Computed values

We ran PBEsol on H₅K₂Sc [No. 123] and found that its E_f is -0.25 eV per atom.

We ran r²SCAN+D4 on AlB₂LuO₆ [No. 148] (remark: doubtful) and found that its harmonic mean of the directional hole effective masses is 2.283 mₑ.

When OPdS₂Sr [No. 63] is calculated with r²SCAN, the E_f is -1.15 eV per atom.

When CrPdSe₄ [No. 10] (spins alternating (001) planes) is calculated with rev-vdW-DF2, the volume per atom is 20.1 Å³/atom.

When Mn₄SSe₃ [No. 215] is calculated with r²SCAN (remark: not the ground state; without LO-TO splitting), the highest optical phonon frequency at Γ is 265 1/cm.

When In3NAsSb [Cm] (Cm order with 67% unlike pairs) is calculated with HSEsol (remark: doubtful: it includes the strain energy of another functional's geometry), the energy relative to the Cm ordering with 33% unlike pairs is -76.60 meV/atom.

When Zr2Sn3S2Se8 [P3m1] is calculated with r²SCAN+D3(BJ), the average electron effective mass is 0.54 mₑ.

When O₅Pr₂S₂Ti₂ [No. 139] is calculated with PBEsol+SOC, the maximum site-projected spin moment is 1.764 μB and the maximum absolute site-resolved orbital moment m_orb is 1.658 μB.